zirconium disilicide (ZrSi2) (No. 63), F bound to the Si vacancy, energetically preferred site on the Si sublattice by r²SCAN (remark: not checked against measurements) -> log10 of the vacancies per host atom needed to trap half of the F (100 °C) -26.6, log10 of the vacancies per host atom needed to trap half of the F (400 °C) -15.1, log10 of the vacancies per host atom needed to trap half of the F (800 °C) -9.8
Zn at the coherently matched interface of an h-BN bilayer with Cu(111), A = 0.66 nm² per solute, coincidence lattice of 1:1 surface meshes, azimuthal rotation 0°, BN strained by 0.7% and 0.7% by RPBE+D4 (remark: the same calculation in r2SCAN missed its lab check; an idealized interface, with no sites tried inside the BN; includes a transfer of charge that parted faces wouldn't have) -> Rice-Wang change in the work of separation per solute atom (negative if embrittling) (solute on the BN fracture surface) 1.50 eV
amorphous mixed oxide of indium, gallium and zinc in the atomic proportions 3:2:1, In atom (bonded to 5 O; to 6 O without the defect; 3.87 Å from the defect) at an O vacancy holding one H (charge -1; as H on metal; the missing O was bonded to 1 In, 1 Ga and 2 Zn; nearest metals Ga at 1.8 Å, Zn at 2.1 Å, In at 2.4 Å, Zn at 2.7 Å and Ga at 3.2 Å) by r²SCAN (remark: not checked against measurements; a learned potential made the glass; it may ionize in a larger cell; metals trap two of the electrons, and in HSE06 such forms are almost never as stable as charge +1; without the cell's charged background, about 0.2 eV higher per unit of positive charge; with the core hole its sign may differ) -> initial-state In 1s binding-energy shift (relative to its element's mean in the defect-free film) 0.38 eV, initial-state In 1s binding-energy shift (relative to the same atom without the defect) 0.39 eV
amorphous mixed oxide of indium, gallium and zinc in the atomic proportions 2:1:3, O atom (bonded to 2 In and 2 Zn; 3.36 Å from the defect) at an O vacancy holding one H (charge +1; as H on metal; the missing O was bonded to 1 Ga and 2 Zn; nearest metals Ga at 1.8 Å, Zn at 1.9 Å, Zn at 2.1 Å, Zn at 2.9 Å and Ga at 3.3 Å) by r²SCAN (remark: not checked against measurements; a learned potential made the glass; without the cell's charged background, about 0.2 eV higher per unit of positive charge; with the core hole its sign may differ) -> initial-state O 1s binding-energy shift (relative to its element's mean in the defect-free film) 0.45 eV, initial-state O 1s binding-energy shift (relative to the same atom without the defect) 0.08 eV
hydroxyl-covered wurtzite-type ZnO(0001) bearing 5.6 bridge-bonded OH groups per square nanometer, C atom (bonded to O and 2 C, and to O of the surface) of intact adsorbed hexafluoroacetylacetone (enol), adsorbate coverage of 0.92 per nm² by r2SCAN on r2SCAN+rVV10 geometries (remark: the slab has an unscreened polarization field; a bond of the surface opens) -> Bader charge of C (ground state) 1.18 e, Bader charge of C (with the core hole, counting its charge) 0.02 e, adsorbate's gain of Bader electrons with the core hole (which overstates the charge transfer) 0.75
elementary step CH3CH2CH2* + * → CH3CHCH2* + H* on Ir(100) by rev-vdW-DF2 (remark: this method missed its lab check) -> activation barrier from the adsorbed reactant 0.21 eV
cubic yttrium sesquioxide (No. 206), Sc-on-Y substitution, most stable geometry for each charge state by HSE (remark: the supercell may bias an open shell's anisotropy; it may have changed its form; not checked against measurements) -> change in formation energy at +2% biaxial strain in the (001) plane in the most favourable orientation (charge +1, Fermi level at the valence band top) 20 meV
Si vacancy near the SiO2 interface on both polar faces of 4H-SiC (model 3), d = 0.6 Å into 4H-SiC at interface 1 (Si face (0001) facing SiO2), bonds to 3 C + 1 O by TASK (remark: one site in one model; the defect moves or rebonds away from this site; includes a wider rearrangement of the stack; the same calculation in HSE06 missed its lab check) -> effective correlation energy U (charge -1) -0.40 eV
hydroxylated α-Al2O3(0001), with 15.3 bridging OH per nm², Al atom (bonded to 3 H and N, and to O of the surface) of intact adsorbed AlH3(NEtMe2), coverage 0.73 per nm² by r2SCAN ΔSCF on r2SCAN+rVV10 geometries (remark: its lab check passed, but had no case like this) -> core-level Al 2p3/2 binding-energy shift (relative to the substrate's own line) -0.16 eV, initial-state part of the Al 2p3/2 shift (relative to the substrate's own line) -0.01 eV, final-state (screening) part of the Al 2p3/2 shift (relative to the substrate's own line) -0.15 eV
hydroxylated α-cristobalite SiO2(101) (single silanols, 4.9 OH/nm²), band of the O-H stretch of weakly hydrogen-bonded OH bonded to Si (the higher in wavenumber of 2 such; 3 modes per cell) at the reacting site before the step O-H* + HfCp2Cl2 → O-Hf(C5H5)2Cl* + HCl, cell area 1.6 nm² by rev-vdW-DF2 -> mean length of the stretching bonds 0.976 Å
otherwise Cl-covered Si(001)-2×1, reaction Si2Cl6(g) → Si2Cl5* + Cl* (dissociative adsorption) at the two atoms of one dimer (bare Si and bare Si), 2.36 nm² cell by HSE06-D3(BJ)//r2SCAN+rVV10 (remark: not checked against measurements) -> adsorption energy before reaction (negative if bound) -0.83 eV, reaction energy (from the separated reactants to the product) -2.45 eV
pristine β-Si3N4(0001), C atom (bonded to 2 F and 2 C; C-F 1.31 to 1.42 Å, C-C 1.57 Å) of intact adsorbed octafluorocyclobutane, adsorbate coverage of 0.67 per nm² by r2SCAN ΔSCF on r2SCAN+rVV10 geometries (remark: not checked against measurements; the surface is metastable, as it has a lower form; at best metastable, as a reacted form is lower) -> initial-state part of the C 1s shift (relative to C bonded to 2 F and 2 C in gaseous C4F8) 1.27 eV